When MgZnO2 (space group Cm) is calculated with DFT (r2SCAN), the energy of formation is -2.30 eV per atom.
When TiMo7 (space group P2/m) is calculated with DFT-PBE, the energy of formation is -0.07 eV per atom.
We ran PET-OMat-S (machine-learned potential) on NiFe (space group C2/m) and found that its energy of formation is -0.02 eV per atom.
When Eu2BN2F (space group Pnma) is calculated with PBE+U, the energy of formation is -1.95 eV per atom.
When ordered Ta0.5Nb0.5N (space group P-6m2) is calculated with MS2 (remark: doubtful: it includes the strain energy of another functional's geometry), the energy of formation is -1.10 eV per atom.
We ran DFT-PBEsol on MnAg3 (space group Pmm2) and found that its energy of formation is 0.23 eV per atom.
When VCo2Pb (space group Fm-3m) is calculated with DFT-PBE, the energy of formation is 0.27 eV per atom.
When ZrSiGe2 (space group P3m1) is calculated with DFT-PBE, the energy of formation is 0.28 eV per atom.
We ran PET-MAD-S 1.6 (machine-learned potential) on PSe2F (space group Amm2) and found that its energy of formation is -0.54 eV per atom.
When Mo2SSe2Te (space group P3m1) is calculated with DFT (LDA), the energy of formation is -0.66 eV per atom.
We ran revTPSS on SrPbPI (space group Pmm2) (remark: doubtful: it includes the strain energy of another functional's geometry) and found that its energy of formation is -0.63 eV per atom.
When PbSb4Te7 (space group P-3m1) is calculated with rVV10, the energy of formation is -0.17 eV per atom.
When VNi5Co4 (space group P4/mmm) is calculated with PET-OMat-S (machine-learned potential), the energy of formation is 0.08 eV per atom.
We ran DFT-PBE on Co3MnFeSi3 (space group P-31m) and found that its energy of formation is -0.39 eV per atom.
We ran DFT-PBE on K5Ag3 (space group P3m1) and found that its energy of formation is 0.09 eV per atom.
We ran PET-OMat-S (machine-learned potential) on Mn2IrCo (space group C2/m) (remark: not the ground state) and found that its energy of formation is -0.03 eV per atom.